DFT results

Compound & Space group & System & Method & Remark & Result & experiment \\
\hline
bare Cu(111) & - & reaction CF3C2H4SH → C3H4F3S* + H* (by S-H scission), 0.88 nm² cell & RPBE//r²SCAN+rVV10 & r2SCAN+rVV10 missed its lab check on barriers & activation barrier (from the adsorbed state) 0.55 eV; transition-state energy (relative to the separated reactants) 0.75 eV & - \\
gaseous SnOCl & - & name: chlorooxotin & binary-encounter-Bethe (BEB) theory on Hartree-Fock orbitals with an ωB97M-V threshold & not checked against measurements & total electron-impact ionization cross section at 12 eV 0.253 Å²; total electron-impact ionization cross section at 15 eV 1.27 Å²; total electron-impact ionization cross section at 20 eV 3.23 Å²; total electron-impact ionization cross section at 30 eV 5.75 Å²; total electron-impact ionization cross section at 50 eV 7.67 Å²; total electron-impact ionization cross section at 70 eV 8.00 Å² & - \\
amorphous In-Ga-Zn oxide (In:Ga:Zn = 3:1:1) & - & O atom (bonded to 2 In, 1 Ga and 1 Zn; 2.76 Å from the defect) at an O vacancy (charge +2; the missing O was bonded to 2 In and 2 Zn; nearest metals Zn at 2.2 Å, In at 2.4 Å, In at 2.5 Å, Zn at 2.7 Å and Ga at 3.4 Å) & DFT-r2SCAN & not checked against measurements; a learned potential made the glass; without the cell's charged background, about 0.2 eV higher per unit of positive charge; with the core hole its sign may differ & initial-state O 1s binding-energy shift (relative to its element's mean in the defect-free film) 0.75 eV; initial-state O 1s binding-energy shift (relative to the same atom without the defect) 0.32 eV & - \\
amorphous SiO$_2$ with 4.1 OH groups/nm² & - & C atom (in a molecule with no bond to the surface; bonded to 3 H and C; 0.7 Å below the adsorbate-free surface's top heavy atom; one of 2 alike) of intact adsorbed (3-aminopropyl)triethoxysilane, at a coverage of 0.69/nm² & HSE06 ΔSCF on r²SCAN+rVV10 geometries & its lab check passed, but had no case like this; one small patch, and a learned potential made the glass; the surface is metastable, as it has a lower form & core-level C 1s binding energy (from the vacuum level of the adsorbate-free surface, calibrated to one measured line) 290.21 eV & - \\
tetragonal (P42/nmc) ZrO2 with Y on 6.25% of the cation sites and Ta on 6.25% of the cation sites & - & stress-free, one quasi-random Zr28Y2Ta2O64 cell & r²SCAN+rVV10 & not checked against measurements & mean optical permittivity 5.06 & - \\
bare Ru(0001) surface & - & reaction Co(C5H5)(CO)* → Co(C5H5)* + CO* (further dissociation; following CoCp(CO)2 → Co(C5H5)(CO)* + CO*; the grafted Co is bonded to three Ru of the surface), cell cross-section 1.01 nm² parallel to the surface & transition-state theory on rev-vdW-DF2//r²SCAN+rVV10 & not checked against measurements; a structure isn't fully relaxed; its electronic state is in doubt & log10 of the rate constant of crossing the barrier in s⁻¹ (100 °C) 7.7; log10 of the rate constant of crossing the barrier in s⁻¹ (200 °C) 8.8; log10 of the rate constant of crossing the barrier in s⁻¹ (300 °C) 9.6; log10 of the rate constant of crossing the barrier in s⁻¹ (400 °C) 10.1 & - \\
LuPdGa & Pnma & r2SCAN structure, axes b < a < c & DFT-PBEsol & - & ballistic conductance per area (across the (111) plane) 0.581 ×10¹⁵ S/m² & - \\
Ge_Sn in free-standing monolayer SnO & - & - & DFT-HSE06 & the defect holds the carrier little better than the perfect sheet does; such values missed their lab check & transition level above valence band (0/-1) 3.70 eV; transition level below conduction band (0/-1) 0.29 eV; transition level relative to the vacuum level (0/-1) -2.40 eV & - \\
free pair of neutral helium and vanadium atoms & - & lowest potential curve found, separated-atom asymptote set to zero & scalar-relativistic CCSD(T) & not checked against measurements & interaction energy (0.7 Å apart) 47.74 eV; interaction energy (0.8 Å apart) 30.88 eV; interaction energy (0.9 Å apart) 19.96 eV; interaction energy (1 Å apart) 12.77 eV; interaction energy (1.1 Å apart) 8.084 eV; interaction energy (1.2 Å apart) 5.104 eV & - \\
[Fe(C$_4$H$_5$NO$_4$)(H$_2$O)$_3$]+ in water & - & octahedral, sextet, ligand bound by 1 amine N and 2 carboxyl O; ligand, in any protonation state: iminodiacetate & ωB97M-V/SMD//B3LYP-D4 with no outer waters & - & lowest Wiberg bond order from Fe to the ligand's carboxyl O 0.38; highest Wiberg bond order from Fe to the ligand's carboxyl O 0.39; Wiberg bond order from Fe to the ligand's amine N 0.27; lowest Wiberg bond order from Fe to water 0.20; highest Wiberg bond order from Fe to water 0.21 & - \\
orthorhombic V$_3$CAs & Cmcm, #63 & after r2SCAN structural relaxation, unit cell with a < c < b & DFT-r2SCAN & - & ballistic conductance per area (across the (111) plane) 0.646 ×10¹⁵ S/m² & - \\
near-interface O vacancy with added NH, for a-SiO$_2$ on a-InGaZnO$_4$ & - & depth in a-InGaZnO$_4$ = 3.3 Å, relative to interface 1 & DFT-r2SCAN & one site in one model; includes a wider rearrangement of the stack; not checked against measurements & binding energy (positive if bound) relative to a free NH radical (charge +1 before and after) 3.16 eV; binding energy (positive if bound) relative to a free NH radical (charge 0 before and after) 4.02 eV & - \\
Y atom adsorbed on free-standing graphene containing a divacancy with 4 O-for-C substitutions around its edge & - & transition-state structure for through-plane migration across the sheet & r²SCAN+rVV10 & - & deformation energy of the sheet 5.61 eV & - \\
Al3Ta & I4/mmm & (001) surface, outer planes as cut: Al2/AlTa/Al2/AlTa at depths of 0.0/2.1/4.3/6.4 Å, axes: 3.8 × 3.8 × 8.6 Å & rev-vdW-DF2 & not checked against measurements & work function 4.40 eV & Al3Ta (phase not stated): work function = 3 eV (1500 K, approximate) \\
dissociation of adsorbed CH$_2$CHC(O)CHCHCHCH into adsorbed CH$_2$CHC(O)CHCHCHC and H on Ni(111) & - & - & harmonic transition-state theory on RPBE//rev-vdW-DF2 & close to its periodic image, so may depend on the cell's size & log10 of the forward rate constant in s⁻¹ (200 °C) 7.5; log10 of the forward rate constant in s⁻¹ (300 °C) 8.5; log10 of the forward rate constant in s⁻¹ (400 °C) 9.2; log10 of the backward rate constant in s⁻¹ (300 °C, per site at unit coverages) 8.1 & - \\
an antiparallel bilayer of PtSe2 sliding from AbC AcB to AbC BaC stacking & - & at -2% biaxial strain, sites lettered from the bottom, anions in capitals & DFT (LDA) & not checked against measurements & 2D elastic constant C11 of one layer 77.1 N/m; 2D elastic constant C12 of one layer 24.9 N/m & - \\
gas-phase dissociative ionization e⁻ + GaMe(NH2) → GaMe⁺ + NH2 + 2 e⁻ & - & - & B2GP-PLYP-D3(BJ)//ωB97X-D3(BJ) & not checked against measurements & thermochemical threshold energy at 0 K 9.89 eV & - \\
a-Al$_2$O$_3$ with 7.2 F/nm² & - & reaction [C6H7N]* + MoO2Cl2 → [C6H7N]·MoO2Cl2 at a full inhibitor layer of aniline (bound by aniline → aniline*; 0.9 per nm²), cell footprint 1.11 nm², gas pressure set to 10 Pa & transition-state theory on optB88-vdW//r²SCAN+rVV10 & not checked against measurements; one patch of a glass that a learned potential made; the slab has a lower form; with estimated vibrations & Arrhenius activation energy of the reaction from the adsorbed state (400 °C) 1.48 eV; log10 of the rate constant of the reaction from the adsorbed state in s⁻¹ (400 °C) 2.2; log10 of the reverse rate constant in s⁻¹ (400 °C) 12.7; Arrhenius activation energy of desorption of the gaseous product (400 °C) 1.05 eV; log10 of the rate constant of desorption of the gaseous product in s⁻¹ (400 °C) 10.4; log10 of the reaction probability per collision (400 °C) -10.5 & - \\
gas-phase electron-impact dissociative ionization PtO(OH) + e⁻ → O⁺ + Pt(OH) + 2e⁻ & - & - & r²SCAN-D4//ωB97X-D3(BJ) & not checked against measurements & thermochemical threshold energy at 0 K 18.53 eV & - \\
dissociation step *Ti(NH)Cl → *TiCl + *NH on the (100) facet of TiN terminated by both N and Ti & - & - & rev-vdW-DF2 & this method puts whole depositions too far uphill & reaction energy (each species adsorbed separately) 2.49 eV & - \\
reaction N2H4* → 2 NH2* on Mo(110) precovered with 1.7 PhEt per nm² & - & 1.75 nm² cell, PhEt: ethylbenzene & r²SCAN+rVV10//rev-vdW-DF2 & the same calculation in rev-vdW-DF2 missed its lab check on clean surfaces' barriers; the search may have missed a lower arrangement of the layer; the clean surface's cell may differ in width & energy of the transition state less that on the clean surface, both relative to the gas 0.50 eV & - \\
a 4-atom W cluster on bare MgO(100) & - & lowest form found, unreacted with the surface & DFT-PBEsol & the same calculation in r2SCAN+rVV10 missed its lab check; the flat form isn't level & binding energy per atom against isolated adatoms (positive if bound) 3.58 eV; energy to detach one atom as an isolated adatom 5.23 eV; energy per atom relative to the bulk metal 3.91 eV; binding energy per atom against free atoms (positive if bound) 5.23 eV; energy to split into adsorbed clusters of 2 and 2 atoms 5.02 eV & - \\
wurtzite AlN with Mg on 16.7% of the cation sites and Si on 16.7% of the cation sites & - & (0001) film at 0% biaxial strain, one quasi-random Al32Mg8Si8N48 cell & r²SCAN+rVV10 & not checked against measurements & static permittivity perpendicular to c (at fixed strain) 8.08; static permittivity along c (at fixed strain) 9.37 & - \\
cubic Ta & Im$\bar{3}$m, #229 & self-supporting film (orientation (110), thickness 3.04 nm), 13-layer slab & DFT-r2SCAN & this method missed its lab check on elements' work functions & work function 4.84 eV & - \\
gas-phase dissociative electron attachment e⁻ + NMe3 → NMe2⁻ + CH3 & - & parent molecule: trimethylamine & ωB97M-V//ωB97X-D3(BJ) & not checked against measurements & thermochemical threshold energy at 0 K 2.82 eV & - \\
H transfer to the surface, AlH$_3$(N(CH$_3$)$_3$)* → AlH$_2$(N(CH$_3$)$_3$)* + H*, on Al/Ir-terminated IrAl(110) & - & - & harmonic transition-state theory on rev-vdW-DF2 & this method missed its lab check on barriers; a bond is so stretched that an adsorbate may be little more than its pieces; it probably has a faster way to split & log10 of the backward rate constant in s⁻¹ (300 °C, per site at unit coverages) 10.3 & - \\
amorphous HfO2 with 6.7 OH per nm² & - & bis(cyclopentadienyl)ruthenium adsorbed, 1.19 nm² cell, gas at 10 Pa & transition-state theory on optB88-vdW//r²SCAN+rVV10 & not checked against measurements; one patch of a glass that a learned potential made & log10 of the equilibrium fractional coverage by the intact molecule, ignoring reactions (250 °C) -2.3 & - \\
hP12-WB$_2$ & - & - & RPBE//rev-vdW-DF2 & not checked against measurements & harmonic free energy of formation at 200 °C -0.336 eV/atom; harmonic free energy of formation at 300 °C -0.337 eV/atom; harmonic free energy of formation at 400 °C -0.338 eV/atom & - \\
monoclinic ZnGaInO$_4$ & P2/m, #10 & osmium replacing gallium, Ga and Zn ordered in rows, charge +2, spin 1/2, about Cs symmetry, nucleus: Ga with 4 O at 1.87 to 1.93 Å, 3.19 Å from the atom with the most spin & DFT-HSE06 & - & quadrupole coupling eQVzz/h of ⁶⁹Ga 11.3 MHz; field-gradient asymmetry η 0.84; net spin on the atom (in its Voronoi cell) -0.001 electrons; net s spin on the atom (in its PAW sphere) -0.001 electrons & - \\
Cl-covered Si(001)-2×1 & - & reaction AsH3(g) + Cl* → AsH2* + HCl(g) (exchange with a surface group; the two bonds swap partners) at a surface Ge atom next to Ge, 2.36 nm² cell & r²SCAN+rVV10 & not checked against measurements & adsorption energy before reaction (negative if bound) -0.13 eV; reaction energy (from the separated reactants to the separated products) -0.03 eV; reaction energy (from the separated reactants to the adsorbed products, before desorption) 0.15 eV & - \\
F(ads) on MoSi$_2$(112) (tetragonal, Si termination, Si precoverage 7.3 nm⁻²) & - & 1.24 nm² of surface per periodic cell & RPBE//rev-vdW-DF2 & the same calculation in rev-vdW-DF2 missed its lab check on clean surfaces; the surface itself rearranges; the layer rearranges into a lower form than its reference; the search may have missed a lower arrangement of the layer & adsorption energy (negative if bound) -4.97 eV; change in adsorption energy from the clean surface (positive if weaker) 0.25 eV & - \\
Ca+Ti co-substituted rocksalt AlN (cation-site fractions: 8.33% Ca, 8.33% Ti) & - & cell and ions relaxed to zero stress, single Al$_{40}$Ca$_4$Ti$_4$N$_{48}$ SQS cell & r²SCAN+rVV10 & not checked against measurements & lattice constant a 4.134 Å & - \\